HSE06-D3(BJ)//r²SCAN+rVV10 predicts that the reaction SiH4(g) → SiH3* + H* (dissociative adsorption; SiH3 goes to the P atom and H to the In atom) at two bonded surface atoms (bare In and bare P) on bare InP(110) (1.47 nm² surface cell) (remark: its k-points omit Γ, so the gap may be too wide) has a calculated electronic gap of the thin slab model with its surface states prior to the reaction step of 2.37 eV, a pre-reaction HOMO level of the slab relative to E_vac of -5.83 eV, an E_LUMO − E_vac of the slab before reaction of -3.46 eV, a calculated transition-state bandgap of the thin slab with surface states included of 2.41 eV and a calculated band gap of the thin slab with adsorbed products (surface states included) of 2.46 eV.
r²SCAN+rVV10 gives the etch step (*O)2Si(CH3)2 + HCl(g) → (*O)SiCl(CH3)2 + *OH (HCl breaking the Si-O back bond) on SiO2 (amorphous, Si-CH3 coverage 4.1 nm⁻²) (Si center, neighbors before reaction O (1.64 Å), O (1.65 Å), C (1.84 Å) and C (1.85 Å), scission of the 1.65 Å bond, 1.45 nm² cell) (remark: one patch of a glass that a learned potential made; one site of one small amorphous model) a calculated thin-slab bandgap (before the etch step, surface states included) of 6.14 eV and a calculated transition-state bandgap of the thin slab with surface states of 5.46 eV.
HSE06-D3(BJ)//r²SCAN+rVV10 predicts that the etch step ClF3(g) → ClF (on 1 N) + 2 F (each on 1 Al) (ClF3 breaking its Cl-F bond) on bare AlN(10-10) (0.93 nm² cell) has a calculated thin-slab bandgap (before the etch step, surface states included) of 3.89 eV, an E_HOMO (slab, before reaction, vs. vacuum) of -6.34 eV, a vacuum-aligned LUMO level of the starting slab of -2.45 eV and a calculated thin-slab band gap including surface states with the products adsorbed of 1.83 eV.
r²SCAN+rVV10 predicts that the reaction Si-H* + MgCp2 → Si-Mg(C5H5)* + CpH (ligand exchange on a hydrogen-ended surface) on (111)-oriented silicon with H termination (1 H per surface Si) (1.15 nm² surface cell) (remark: its k-points omit Γ, so the gap may be too wide) has a calculated electronic gap of the thin slab model with its surface states prior to the reaction step of 1.43 eV, a calculated transition-state bandgap of the thin slab with surface states included of 1.42 eV and a calculated energy gap of the reacted thin slab including surface states once any gaseous product has left of 1.43 eV.
r²SCAN+rVV10 gives the reaction SnCl2(g) → SnCl2* (addition to dangling bonds; the Sn atom bridges the two sites) at the two atoms of one dimer (bare Ge and bare Ge) on H-terminated Si(001)-2×1 (except at the reaction site) (2.36 nm² surface cell) (remark: its k-points omit Γ, so the gap may be too wide) a calculated electronic gap of the thin slab model with its surface states prior to the reaction step of 1.22 eV and a calculated band gap of the thin slab with adsorbed products (surface states included) of 1.90 eV.
HSE06-D3(BJ)//r²SCAN+rVV10 gives the etch step (*Ge)GeH3 + H(g) → *Ge• + GeH4(g) (H• breaking the last Ge-Ge back bond; once the site has reacted with 2 H2) on Ge(111), with one H on each top Ge atom (1.25 nm² cell) (remark: its k-points omit Γ, so the gap may be too wide; may include the relief of strain in an etched pit) a calculated thin-slab E_gap incl. surface states after reaction and desorption of any volatile product of 0.63 eV, an E_HOMO of the reacted slab (E_vac = 0, any gas product removed) of -4.72 eV and a bottom of the slab's unoccupied states relative to vacuum at the end of the step, with any evolved gas removed of -4.08 eV.
HSE06-D3(BJ)//r²SCAN+rVV10 gives the etch step *NH2 + *NH → *N + NH3(g) (NH3 forming from NH2 and a neighbouring NH; once the site has reacted with 3 HCl) on uncovered GaN (10-10) crystal face (0.99 nm² supercell) (remark: the initial surface may have a lower form) a calculated thin-slab bandgap (before the etch step, surface states included) of 2.99 eV, an E_HOMO (slab, before reaction, vs. vacuum) of -7.52 eV and a vacuum-aligned LUMO level of the starting slab of -4.53 eV.
HSE06-D3(BJ)//r²SCAN+rVV10 predicts that the etch step (*N)2(*NH)SiF + HF(g) → (*N)2SiF2···*NH2 (HF adding across the Si-N back bond (to *NH)) on β-Si3N4(0001) with a mixed termination of 6.0 NH and 6.0 F per nm² (1.50 nm² supercell) (remark: one edge is a state of the slab's back) has a calculated thin-slab bandgap (before the etch step, surface states included) of 5.01 eV, an E_HOMO (slab, before reaction, vs. vacuum) of -6.91 eV, a vacuum-aligned LUMO level of the starting slab of -1.90 eV, a calculated transition-state bandgap of the thin slab with surface states of 4.98 eV and a calculated thin-slab band gap including surface states with the products adsorbed of 5.01 eV.
HSE06-D3(BJ)//r²SCAN+rVV10 predicts that a neutral Sb atom on Si's site in H-covered Si(001)-2×1, strained by −1.5% in its plane (2.29 nm² cell) (remark: its electronic state is in doubt; its k-points omit Γ, so the gap may be too wide) has a calculated gap of the thin slab with its surface states (with Sb in the second atomic layer) of 0.10 eV, a highest occupied level of the slab (with Sb in the second atomic layer, relative to vacuum) of -3.46 eV and a lowest unoccupied level of the slab (with Sb in the second atomic layer, relative to vacuum) of -3.35 eV.
HSE06-D3(BJ)//r²SCAN+rVV10 gives the etch step *AlF + HCl(g) → *AlF-Cl + H (on 1 O) (HCl splitting its H-Cl bond) on non-crystalline Al2O3 bearing 7.2 fluorine atoms per nm² (at a site with one Al that starts bonded to F at 1.78, O at 1.80, O at 1.88, O at 1.88 and O at 1.88 Å, 1.11 nm² cell) (remark: one patch of a glass that a learned potential made; one site of one small amorphous model; the surface is metastable, as it has a lower form) a calculated thin-slab bandgap (before the etch step, surface states included) of 5.53 eV, an E_HOMO (slab, before reaction, vs. vacuum) of -9.28 eV, a vacuum-aligned LUMO level of the starting slab of -3.74 eV and a calculated transition-state bandgap of the thin slab with surface states of 5.57 eV.
HSE06-D3(BJ)//r²SCAN+rVV10 gives the etch step HBr(g) → Br (on 1 Ga) + H (on 1 As) (HBr splitting its H-Br bond, starting over Ga and As) on bare GaAs(110) (1.35 nm² cell) (remark: its k-points omit Γ, so the gap may be too wide) a calculated thin-slab bandgap (before the etch step, surface states included) of 2.02 eV, an E_HOMO (slab, before reaction, vs. vacuum) of -5.70 eV, a vacuum-aligned LUMO level of the starting slab of -3.68 eV and a calculated thin-slab band gap including surface states with the products adsorbed of 2.02 eV.
HSE06-D3(BJ)//r²SCAN+rVV10 predicts that the reaction InCl(g) → InCl* (adsorption of a growth species) on bare AlAs(110) (1.36 nm² surface cell) (remark: its k-points omit Γ, so the gap may be too wide) has a calculated gap of the thin slab with its surface states (before adsorption) of 2.20 eV, a highest occupied level of the slab (before adsorption, relative to vacuum) of -6.00 eV, a lowest unoccupied level of the slab (before adsorption, relative to vacuum) of -3.80 eV, a calculated gap of the thin slab with its surface states (with the molecule adsorbed) of 2.16 eV, a highest occupied level of the slab (with the molecule adsorbed, relative to vacuum) of -5.77 eV and a lowest unoccupied level of the slab (with the molecule adsorbed, relative to vacuum) of -3.61 eV.
HSE06-D3(BJ)//r²SCAN+rVV10 gives the etch step Cl2(g) → Cl (on 1 O) + Cl (on 1 Zn) (Cl2 breaking its Cl-Cl bond) on bare amorphous InGaZnO4 (1.16 nm² cell) (remark: one patch of a glass that a learned potential made) a calculated thin-slab bandgap (before the etch step, surface states included) of 2.99 eV, an E_HOMO (slab, before reaction, vs. vacuum) of -8.03 eV, a vacuum-aligned LUMO level of the starting slab of -5.04 eV and a calculated thin-slab band gap including surface states with the products adsorbed of 3.05 eV.
HSE06-D3(BJ)//r²SCAN+rVV10 predicts that the etch step (*O)SiF3 + HF(g) → *OH + SiF4(g) (HF breaking the last Si-O back bond; once the site has reacted with 2 HF; the site also has a dative bond to *NH2) on Si2N2O (amorphous, surface groups per nm²: 1.7 NH2, 3.4 OH, 3.4 NH) (at the Si that starts bonded to F at 1.64, F at 1.64, F at 1.67, N at 1.75 and O at 1.77 Å, whose 1.77 Å bond breaks, 1.18 nm² cell) (remark: its edge-sharing tetrahedra may be unusually reactive; one patch of a glass that a learned potential made; one site of one small amorphous model; other bonds change too; the reference surface relaxed to a lower form; the surface is metastable, as it has a lower form) has a calculated thin-slab E_gap incl. surface states after reaction and desorption of any volatile product of 4.96 eV, an E_HOMO of the reacted slab (E_vac = 0, any gas product removed) of -5.95 eV and a bottom of the slab's unoccupied states relative to vacuum at the end of the step, with any evolved gas removed of -0.99 eV.
HSE06-D3(BJ)//r²SCAN+rVV10 gives the etch step COF2(g) → COF (on 1 Mg and 1 O) + F (on 2 Mg) (COF2 breaking its C-F bond) on bare MgO(100) (1.41 nm² cell) (remark: the product is barely a minimum) a calculated thin-slab band gap including surface states with the products adsorbed of 4.78 eV.
r²SCAN+rVV10 predicts that a neutral Ga atom on Al's site in H-covered AlN(0001)-2×2 with N adatoms (1.00 nm² cell) (remark: its k-points omit Γ, so the gap may be too wide) has a calculated gap of the thin slab with its surface states (with Ga in the third atomic layer) of 4.22 eV and a calculated gap of the thin slab with its surface states (with Ga in the fifth atomic layer) of 4.34 eV.